Simulation summary

Calculations on Nb2Cr2CN (P4mm) with PBEsol yield a density of states within about 0.2 eV of the Fermi energy of 0.428 states/eV per atom.
Calculations on the (111) surface of L12 Zn3Ti (4.5 Å film) with LDA (remark: doubtful) yield a density of states within about 0.2 eV of the Fermi energy of 0.672 states/eV per atom.
With RPBE, we obtain for rhombohedral ZnCoAsBr (R3m, #160) a density of states within about 0.2 eV of the Fermi energy of 0.346 states/eV per atom and an avg. Fermi velocity vF of 3.583 10⁵ m/s.
With LDA, we obtain for the (110) surface of Al2Cu (Immm) (11.3 Å film) a density of states within about 0.2 eV of the Fermi energy of 0.362 states/eV per atom.
Calculations on orthorhombic AlIn3Sb2Bi2 (Fmm2, #42) with vdW-DF2 yield a density of states within about 0.2 eV of the Fermi energy of 0.297 states/eV per atom.
Calculations on a slab model of the (100) surface of WP (about 9 Å thick, with N for the outermost P) with PBE yield a density of states within about 0.2 eV of the Fermi energy of 0.618 states/eV per atom.
With PBE, we obtain for tetragonal ZnNiMn2 (P4/mmm, #123) a density of states within about 0.2 eV of the Fermi energy of 0.716 states/eV per atom, an avg. Fermi velocity vF of 3.311 10⁵ m/s, an electron spin polarization in an energy window around EF of -45.07 % and a largest atomic spin magnetic moment of 3.389 Bohr magnetons.
With LDA, we obtain for the (010) surface of monoclinic ordered PtGe0.5Si0.5 (P2_1/m, #11) (7.3 Å film) a density of states within about 0.2 eV of the Fermi energy of 0.375 states/eV per atom.